{"formula": "orthorhombic N2O", "sg": "Pnma", "case": "at 4 GPa", "xc": "evGW0@PBEsol", "calculated minimum vertical band gap [eV]": 10.45}
{"formula": "tetragonal AgTlTe", "sg": "P4/nmm", "xc": "HSE06", "calculated minimum vertical band gap [eV]": 1.581, "harmonic mean of the directional hole effective masses [m_0]": 0.407}
{"formula": "GeSi3", "sg": "R-3m", "xc": "r2SCANh", "calculated minimum vertical band gap [eV]": 1.945}
{"formula": "rhombohedral ordered CdS0.2Se0.6Te0.2", "sg": "R3m", "case": "-2.4% uniaxial strain along [11-20]", "xc": "HSE06", "calculated minimum vertical band gap [eV]": 0.663, "strain energy per atom [meV per atom]": 2.564, "σ_uniaxial (tensile > 0) [GPa]": -1.163}
{"formula": "orthorhombic RbAu2AsSe4", "sg": "I222", "case": "at 1.5 GPa", "xc": "DD-RSH-CAM", "calculated minimum vertical band gap [eV]": 1.540}
{"formula": "rhombohedral Be3HgS3Se", "sg": "R3m", "xc": "SOGGA11-X", "calculated minimum vertical band gap [eV]": 2.952}
{"formula": "monoclinic ordered Ti0.5Zr0.5S1.5Se0.5", "sg": "Cm", "case": "on the lattice of HfZrS3Se", "xc": "rVV10", "calculated minimum vertical band gap [eV]": 0.515}
{"formula": "orthorhombic Na2CdCl4", "sg": "Cmmm", "xc": "r2SCANh", "calculated minimum vertical band gap [eV]": 5.379}